DFT results

| Compound | Symmetry | Functional | net magnetization [μB per atom] |
|---|---|---|---|
| Ag2 F8 La1 Zn1 | P1̄ | r2SCAN meta-GGA | 0.08 |
| MnCr2SnO6 | R3 | r2SCAN+U | 0.10 |
| Ce2 Rb3 S6 Th1 | C2/m | r2SCAN+rVV10 | 0.00 |
| Eu1 Na1 O6 Ti2 | Pmn2₁ | r2SCAN meta-GGA | 0.60 |
| Ga1 Mn1 Ru1 V1 | F4̄3m | r2SCAN meta-GGA | 0.00 |
| Al4 Co1 Rh5 | P4/mmm | r2SCAN meta-GGA | 0.30 |
| CaCo6Ga6 | Immm | r2SCAN meta-GGA | 0.74 |
| Ag(IO3)2 | P21 | r2SCAN meta-GGA | 0.00 |
| Sc3AgAu | Cmcm | r2SCAN meta-GGA | 0.00 |
| In1 O8 P2 Sr1 | C2/m | r2SCAN meta-GGA | 0.08 |
| ScMn6GaGe5 | P-6m2 | r2SCAN meta-GGA | 0.00 |
| P3 Pu1 Th2 | Immm | r2SCAN meta-GGA | 0.00 |